DFT results

GW (G0W0 from HSE06) gives CdSnZn₂Te₄ (#82) (uniaxial [001] strain of -1.5%) a calculated min. direct gap of 2.063 eV.